Computed values

* Al5Gd3O12 (space group #230), (110) surface plane: r2SCAN meta-GGA specific surface energy 1.78 J/m²
* Al2CaO16Si6 (space group #1), (11-1) surface plane: r2SCAN meta-GGA (remark: may be polar) specific surface energy 1.50 J/m²
* Al4Mg8Sr (space group #139), (112) surface plane: r2SCAN meta-GGA specific surface energy 0.79 J/m²
* Al2Se2SrTe2 (space group #66), (011) surface plane: r2SCAN+rVV10 specific surface energy 0.30 J/m²
* Cu2HgS2Se2Sn (space group #5), (001) surface plane: r2SCAN+rVV10 specific surface energy 0.53 J/m²
* Pd3B (space group Pnma), (010) surface: RPBE specific surface energy 1.13 J/m²
* MoN4Sc3 (space group #13), (10-1) surface plane: r2SCAN+rVV10 specific surface energy 1.67 J/m²
* Ge2TeS (space group R3m), (11-20) surface: r2SCAN+rVV10 specific surface energy 0.38 J/m²